orthorhombic Ca₅MgGe₂O₂ in Imm2 | DFT (PBEsol) (remark: doubtful: the cell and its end members may not have kept one structure) | mixing energy relative to Ca₃GeO and Mg₃GeO in the Imma structure 9.033 meV per atom